DFT results

According to RPBE//rev-vdW-DF2, the reaction CH2CHC(C)O* → CHCHC(C)O* + H* on Ru(10-15) has an activation barrier from the adsorbed reactant of 1.09 eV.
According to rev-vdW-DF2, the elementary step NH2NH* + * → NHNH* + H* on Mo(110) (remark: this method missed its lab check) has an activation barrier from the adsorbed reactant of 0.97 eV.